DFT results

At the r2SCAN level, In3Ga5Al2Sb10 [Pm] shows a ΔH_mix relative to Ga4AlSb5 (Cm) and In4AlSb5 (Cm) of 8.252 meV per atom.